[r2SCAN+rVV10 shifted to the HSE06 gap] Cs3Y2I9 [P63/mmc, No. 194]: threshold energy for direct absorption of 1 per micrometer = 3.72 eV, calculated E_onset − Eg = 0.28 eV, threshold energy for direct absorption of 10 per micrometer = 4.12 eV, α_direct at λ = 589 nm = 0.00 per μm, ideal solar cell efficiency for a 0.5 μm thick absorber with direct absorption only = 0.5 %
[r2SCAN+rVV10 shifted to the HSE06 gap] C15H14F2N2O [P21212]: threshold energy for direct absorption of 1 per micrometer = 5.07 eV, calculated E_onset − Eg = 0.35 eV, threshold energy for direct absorption of 10 per micrometer = 5.45 eV, α_direct at λ = 589 nm = 0.00 per μm, ideal solar cell efficiency for a 0.5 μm thick absorber with direct absorption only = 0.0 %
[r2SCAN shifted to the HSE06 gap] KAsClF3 [P-1, No. 2]: threshold energy for direct absorption of 1 per micrometer = 5.89 eV, calculated E_onset − Eg = 0.12 eV, threshold energy for direct absorption of 10 per micrometer = 5.89 eV, α_direct at λ = 589 nm = 0.00 per μm, ideal solar cell efficiency for a 0.5 μm thick absorber with direct absorption only = 0.0 %
[r2SCAN shifted to the HSE06 gap] RbAsClF3 [P-1, No. 2]: threshold energy for direct absorption of 1 per micrometer = 5.93 eV, calculated E_onset − Eg = 0.09 eV, threshold energy for direct absorption of 10 per micrometer = 5.93 eV, α_direct at λ = 589 nm = 0.00 per μm, ideal solar cell efficiency for a 0.5 μm thick absorber with direct absorption only = 0.0 %
[r2SCAN+U shifted to the HSE06 gap] Mg3V4(PO4)6 [P-1]: threshold energy for direct absorption of 1 per micrometer = 3.28 eV, calculated E_onset − Eg = 0.00 eV, threshold energy for direct absorption of 10 per micrometer = 4.91 eV, α_direct at λ = 589 nm = 0.00 per μm, ideal solar cell efficiency for a 0.5 μm thick absorber with direct absorption only = 1.5 %
[r2SCAN shifted to the HSE06 gap] CaP2N4 [Cc, No. 9]: threshold energy for direct absorption of 1 per micrometer = 5.24 eV, calculated E_onset − Eg = 0.23 eV, threshold energy for direct absorption of 10 per micrometer = 5.79 eV, α_direct at λ = 589 nm = 0.00 per μm, ideal solar cell efficiency for a 0.5 μm thick absorber with direct absorption only = 0.0 %
[r2SCAN shifted to the HSE06 gap] KPF6 [R-3]: threshold energy for direct absorption of 1 per micrometer = 10.87 eV, calculated E_onset − Eg = 0.80 eV, threshold energy for direct absorption of 10 per micrometer = 11.43 eV, α_direct at λ = 589 nm = 0.00 per μm, ideal solar cell efficiency for a 0.5 μm thick absorber with direct absorption only = 0.0 %
[r2SCAN+rVV10 shifted to the HSE06 gap] KAlP2S6 [Fdd2, No. 43]: threshold energy for direct absorption of 1 per micrometer = 4.27 eV, calculated E_onset − Eg = 0.73 eV, threshold energy for direct absorption of 10 per micrometer = 4.48 eV, α_direct at λ = 589 nm = 0.00 per μm, ideal solar cell efficiency for a 0.5 μm thick absorber with direct absorption only = 0.0 %